When the gas-phase reaction InHBr2 → InBr2 + H is calculated with PBE0-D3(BJ), the interatomic distance from indium to the hydrogen atom of the leaving ligand in the reactant is 1.700 Å, the cumulative Wiberg-Mayer bond order of the leaving ligand to the remaining fragment is 0.88, the inverse compliance constant of the breaking bond is 207 N/m, the Bader charge of the leaving ligand in the reactant is -0.27 e and the unrelaxed electronic dissociation energy is 276 kJ/mol.